crystal, method, maximum local spin moment [Bohr magnetons], lab value
B2 MnZn, AM05, 3.293, "Mn0.50Zn0.50 (alloy, β1, CsCl type, Pm-3m): ordered moment 3.4 μB (for Mn, canted, total Mn moment, neutron diffraction)"